First-principles data

According to r2SCAN meta-GGA, vacancy-mediated Zn diffusion on the Ga sublattice in zinc-blende gallium phosphide (space group F4̄3m, cubic) (path: the lowest for long-range travel, charge -4) (remark: the pair may not be bound; a rival form or path lies close; not checked against measurements) has a pressure derivative of the migration barrier, dE_m/dP of 0.5 Å3, a dE_m/dε for in-plane biaxial strain, (001) plane (ε > 0 in tension, min. over orientations) of -51 meV/%, a dE_m/dε for in-plane biaxial strain, (001) plane (ε > 0 in tension, max. over orientations) of 93 meV/%, a min. dE_m/dε over orientations (uniaxial stress ∥ [110], tensile ε > 0) of -28 meV/% and a largest (most positive) strain coefficient of the migration energy among orientations, under uniaxial tension along [110] of 61 meV/%. According to r2SCAN meta-GGA, vacancy-mediated N diffusion on the O sublattice in magnesium oxide (MgO) (space group Fm3̄m, cubic) (path: the lowest for long-range travel, charge -1) (remark: a rival form or path lies close; not checked against measurements) has a pressure derivative of the migration barrier, dE_m/dP of 9.0 Å3, a dE_m/dε for in-plane biaxial strain, (001) plane (ε > 0 in tension, min. over orientations) of -235 meV/%, a dE_m/dε for in-plane biaxial strain, (001) plane (ε > 0 in tension, max. over orientations) of -78 meV/%, a min. dE_m/dε over orientations (uniaxial stress ∥ [110], tensile ε > 0) of -208 meV/% and a largest (most positive) strain coefficient of the migration energy among orientations, under uniaxial tension along [110] of -16 meV/%. According to DFT (PBEsol), vacancy-mediated Be diffusion on the Al sublattice in θ-alumina (space group C2/m, monoclinic) (path: the lowest for long-range travel along one line, charge -4) (remark: the pair may not be bound; a rival form or path lies close; not checked against measurements) has a pressure derivative of the migration barrier, dE_m/dP of 4.0 Å3, a slope of migration energy vs. tensile biaxial strain in the (001) plane of -209 meV/% and a strain derivative of the migration barrier for uniaxial stress along [100] (tensile strain positive) of 69 meV/%. At the DFT (PBEsol) level, Al hopping between interstitial positions in hafnon (hafnium silicate) (path: the lowest for long-range travel, charge +1) (remark: a rival form or path lies close; not checked against measurements) shows a pressure derivative of the migration barrier, dE_m/dP of -1.2 Å3, a slope of migration energy vs. tensile biaxial strain in the (001) plane of -8 meV/%, a min. dE_m/dε over orientations (uniaxial stress ∥ [100], tensile ε > 0) of -10 meV/% and a largest (most positive) strain coefficient of the migration energy among orientations, under uniaxial tension along [100] of 2 meV/%. At the HSE06 hybrid DFT level, C migration by the interstitial mechanism in Si2N2O (space group Cmc21) (path: the lowest for long-range travel, charge 0) (remark: a rival form or path lies close; a doubtful electronic state; not checked against measurements) shows a pressure derivative of the migration barrier, dE_m/dP of 2.9 Å3, a slope of migration energy vs. tensile biaxial strain in the (001) plane of -25 meV/% and a strain derivative of the migration barrier for uniaxial stress along [100] (tensile strain positive) of -4 meV/%. According to r2SCAN meta-GGA, Nb migration by the vacancy mechanism in rutile GeO2 (space group P42/mnm) (path: the lowest for long-range travel along one line, on Ge's site, paired with a vacancy of Ge, charge -3) (remark: a rival form or path lies close; not checked against measurements) has a pressure derivative of the migration barrier, dE_m/dP of 7.7 Å3, a slope of migration energy vs. tensile biaxial strain in the (001) plane of -169 meV/%, a min. dE_m/dε over orientations (uniaxial stress ∥ [100], tensile ε > 0) of -62 meV/% and a largest (most positive) strain coefficient of the migration energy among orientations, under uniaxial tension along [100] of -28 meV/%.